DFT results

the gas-phase dissociation Ti(NHMe)4⁺ → Ti(NHMe)3⁺ + NHMe was studied in ωB97M-V//ωB97X-D3(BJ) (remark: not checked against measurements), where its 0 K dissociation energy equals 2.06 eV.
In migration by the interstitial mechanism in HfZrO4 in Pc (an ordered alloy, path: the lowest for long-range travel along one line, charge +3) was studied in PBEsol (remark: depends on the cell's size; a rival form or path lies close; not checked against measurements), where its lowest principal value of the elastic dipole difference, saddle point minus orientation-averaged ground state (positive = expansive) equals -11.1 eV, its ΔP$_2$ (ΔP$_1$ ≤ ΔP$_2$ ≤ ΔP$_3$), principal values of the saddle-point elastic dipole minus the orientation-averaged ground-state dipole, positive = expansive equals 1.7 eV and its ΔP$_{max}$, largest principal elastic dipole of the transition state after subtracting the orientation-averaged ground-state dipole (positive for dilatation of the crystal) equals 12.6 eV.
P on Si's site next to P on Si's site in β-Si3N4 in P63/m (charge +1, spin 1/2, about C1 symmetry, nucleus: Si with 4 N at 1.72 to 1.76 Å, 3.02 Å from the atom with the most spin) was studied in PBEsol on HSE06 geometries (remark: this charge is never the stable one; the isotropic part lacks core polarization), where its isotropic hyperfine constant a(²⁹Si) equals -25.2 MHz and its A$_{dip}$(²⁹Si) (A∥ = A$_{iso}$ + 2A_dip) equals -1.38 MHz.
Within ωB97X-D3(BJ), gaseous Ni(EtCp)H⁺ (doublet, cation of: (ethylcyclopentadienyl)hydridonickel) is found to have a zero-point energy of 4.018 eV.
Ti$_\text{Ga}$ in ZnGaInO$_4$ in P2/m (with its cations ordered, in its lowest form at each charge) was studied in HSE06 (remark: not checked against measurements), where its formation enthalpy change ΔH$_f$ of the defect (q = +1, E$_F$ = E$_{VBM}$) at -1.5% hydrostatic volumetric strain equals 68 meV, its formation enthalpy change ΔH$_f$ of the defect (q = +1, E$_F$ = E$_{VBM}$) at +1.5% hydrostatic volumetric strain equals -64 meV, its E$_{form}$(ε$_{biax}$ = -2%) − E$_{form}$(ε$_{biax}$ = 0), (001) plane, q = +1, E$_F$ = E$_V$ equals -134 meV, its E$_{form}$(ε$_{biax}$ = +2%) − E$_{form}$(ε$_{biax}$ = 0), (001) plane, q = +1, E$_F$ = E$_V$ equals 149 meV, its change in defect formation energy at -1% strain under uniaxial stress along [100], charge state +1, Fermi level at the VBM equals -20 meV and its change in defect formation energy at +1% strain under uniaxial stress along [100], charge state +1, Fermi level at the VBM equals 19 meV.
The recoil ejection of OH from the surface of α-quartz SiO2(0001) with 9.7 geminal silanols per nm² (kick along the outward normal to the group OH as a whole, which has 1 O-Si bond to the surface and whose O lies 0.01 Å below the highest atom, 1.44 nm² cell at 0 K, one trajectory after a recoil of 8.136 eV) was studied in r2SCAN molecular dynamics, where its Δz(OH, t = 5.76 fs) equals 0.54 angstrom, its Δz(OH, t = 12.32 fs) equals 1.06 angstrom, its Δz(OH, t = 20.32 fs) equals 1.57 angstrom, its Δz(OH, t = 29.32 fs) equals 2.02 angstrom, its Δz(OH, t = 42.82 fs) equals 2.54 angstrom and its Δz(OH, t = 57.82 fs) equals 3.02 angstrom.
Within a mean-field microkinetic model on optB88-vdW//rev-vdW-DF2 (worse than guessing on published processes), thermal ALD of ruthenium on Ru(0001) with ruthenocene as the precursor and (CH₃)₂NNH₂ as the co-reactant (doses: 10 Pa for 2 s then 100 Pa for 10 s, with 5 s purges) (remark: this model missed its lab check; the model has no sink for the precursor's carbon, so any that stays limits growth; no growth of Ru, with solid C favoured; that may be false, as this functional puts deposition too far uphill) is found to have a net number of Ru atoms deposited per unit area per cycle at 200 °C of 0.00 atoms/nm², a net number of Ru atoms deposited per unit area per cycle at 300 °C of 0.00 atoms/nm² and a net number of Ru atoms deposited per unit area per cycle at 400 °C of 0.00 atoms/nm².
Within HSE06, interstitial H near the interface of amorphous Al2O3 on amorphous In3GaZn2O8 (3.2 Å into the amorphous Al2O3 from interface 1, bonded to 1 O at charge +1, bonded to 2 Al + 1 Zn at charge -1) (remark: one site in one model; one charge is only metastable; this method missed its lab check) is found to have a +1/0 trap level above the valence band edge of amorphous In$_3$GaZn$_2$O$_8$ of 5.49 eV, a (+1/0) charge transition level below the CBM of amorphous In$_3$GaZn$_2$O$_8$ of -3.23 eV, a +1/0 trap level above the valence band edge of amorphous Al$_2$O$_3$ of 5.48 eV and a (+1/0) charge transition level below the CBM of amorphous Al$_2$O$_3$ of -0.04 eV.
Within LAK on r2SCAN geometries, an O atom (bonded to 2 In and 2 Zn; to 1 In and 2 Zn without the defect; 2.97 Å from the defect) at an O vacancy (charge 0; the missing O was bonded to 1 In, 1 Ga and 2 Zn; nearest metals Ga at 1.7 Å, Zn at 1.8 Å, Zn at 1.9 Å, In at 2.6 Å and Ga at 3.3 Å) in amorphous phase of In-Ga-Zn-O with 3:1:2 cation stoichiometry (remark: such values missed their lab check; a learned potential made the glass; the sign means little, as η is near 1) is found to have a ¹⁷O quadrupolar coupling constant C_Q of 3.65 MHz.
The reaction SiH2Cl2(g) → SiHCl2* + H* (dissociative adsorption) at the two atoms of one dimer (bare Si and bare Si) on adsorbate-free Si(001)-(2×1) strained biaxially by +1.5% in the surface plane (2.44 nm² cell) was studied in transition-state theory on r2SCAN+rVV10 (remark: this method missed its lab check on barriers), where its log10(k/s⁻¹) from the adsorbed state at 800 °C equals 11.6 and its log10(k/s⁻¹) from the adsorbed state at 1000 °C equals 11.6.
Within r2SCAN, a single Si adatom on the Os/Si-terminated surface of the CsCl-type OsSi(110) slab (ideal cut) (remark: not checked against measurements; this ideal face wouldn't be stable in equilibrium; uses lower magnetic states in which it wasn't relaxed) is found to have an effective energy of formation at 300 °C with respect to the bulk stoichiometric crystal of 0.04 eV.
Within r2SCAN+rVV10, initially clean m-ZrO$_2$($\bar{1}$11) after O → 2 F exchange at 1.5 O sites per nm² (1.33 nm² cell) (remark: from a provisional projection) is found to have a bond-averaged F-Zr ICOHP for added F atoms with Zr coordination number 1 of -4.51 eV and an average F–Zr ICOBI of added F atoms coordinated to 1 Zr of 0.52.
Within HSE06, Ag$_\text{Ge}$ in GeSi$_3$ in P$\bar{4}$m2 (an ordered alloy) is found to have a d$_{min}$(Ag–Si), q = +1 of 2.47 angstrom, a distance of the Ag atom from the lattice site, charge +1 of 0.04 angstrom, a d$_{min}$(Ag–Si), q = 0 of 2.44 angstrom, a distance of the Ag atom from the lattice site, charge 0 of 0.01 angstrom, a d$_{min}$(Ag–Si), q = -1 of 2.41 angstrom and a distance of the Ag atom from the lattice site, charge -1 of 0.06 angstrom.
Within PBEsol, the perovskite compound BaTiO$_3$ ((111) film at 0% biaxial strain, space group Cm, pseudocubic axes a ≤ b ≤ c) (remark: the same calculation in r2SCAN+rVV10 missed its lab check; functionals give different space groups; the cell is polar, so this may be a frozen ferroelectric's response; r2SCAN+rVV10 missed a lab check of how strain shifts anatase's soft mode) is found to have a soft-mode frequency ω$_s$ in the a direction of 164 cm^-1, an ω$_{soft}$ (E ∥ b) of 164 cm^-1, a soft phonon frequency for polarization along c of 164 cm^-1, a soft-mode share of the a-axis lattice permittivity of 0.31, a soft-mode share of the b-axis lattice permittivity of 0.18 and a soft-mode fraction of the ionic dielectric constant along c of 0.17.
N$_\text{i}$ in alpha-Al$_2$O$_3$ (charge 0, spin 1/2, about C1 symmetry, nucleus: O with 4 Al at 1.81 to 2.04 Å, 3.3 Å from the atom with the most spin) was studied in HSE06, where its ¹⁷O A-tensor eigenvalue of smallest magnitude equals -7.97 MHz, its oxygen-17 hyperfine interaction tensor eigenvalue with the middle absolute value equals -8.02 MHz, its ¹⁷O principal hyperfine coupling constant (largest in magnitude) equals -22.8 MHz and its core-polarization contribution to the ¹⁷O isotropic hyperfine coupling constant equals 3.69 MHz.
the Langmuir–Hinshelwood step cyclo[C(CH$_2$CH$_3$)CHCH(O)CHCHCH](a) + O(a) → cyclo[C(CHCH$_3$)CHCH(O)CHCHCH](a) + OH(a) over Mo(111) was studied in RPBE//rev-vdW-DF2 (remark: not checked against measurements), where its surface reaction energy ΔE, each adsorbate in its own cell equals 0.16 eV.